First-principles data

* CuPt-ordered InGaSb2 (space group R3m): DFT-LDA (remark: doubtful: it includes the strain energy of another functional's geometry) ΔE relative to C222 -94.33 meV atom⁻¹
* SnPtS4 (space group P3m1), -0.8% biaxial strain in the (0001) plane: GW (G₀W₀@LDA) calculated E_g 1.31 eV
* layered perovskite Sr2MoO4 (space group #139), +4.5% shear strain between [001] and [100]: GGA-PBEsol mean distance to the closest neighbouring atom 2.120 Å, shortest Mo nearest-neighbour distance 1.939 Å, longest Mo–X distance (X = first-shell neighbor) 2.099 Å
* TaNbP2 (space group Imm2), +1.5% uniaxial strain along [010]: PET-MAD-S 1.6 (machine-learned potential) strain energy E_s 2.600 meV atom⁻¹, uniaxial tensile stress (negative in compression) 3.502 GPa
* La2CH (space group R-3m): PBE+D3(BJ) (remark: doubtful: it includes the strain energy of another functional's geometry) formation enthalpy -0.27 eV per atom
* K2Fe3SnF12 (space group C2/m): PBE+U cell volume per atom 17.4 A^3/atom
* ordered WSe1.5S0.5, sheet, +2.4% biaxial strain in its plane: GGA-PBEsol (remark: doubtful) ionization energy 5.17 eV
* ordered In0.25Ga0.75Se0.5S0.5 (space group #156), at 1 GPa: PBE+D3(BJ) volumetric strain -2.950 %
* 4H-SiC (space group P63mc), started as P63mc: non-SCC DFTB (tight binding) ΔE relative to R3m 4.00 meV atom⁻¹
* NbMo (space group #166): GGA-PBEsol average DOS within approximately ±0.2 eV of the Fermi level 0.886 states/eV per atom
* hcp Nb: GGA-PBE average DOS within approximately ±0.2 eV of the Fermi level 1.438 states/eV per atom
* ordered GaTe0.5Se0.5 (space group #160), at 2 GPa: SevenNet-0+D3(BJ) (machine-learned potential) min. optical phonon freq. at Γ (imag. as negative) 43.26 cm⁻¹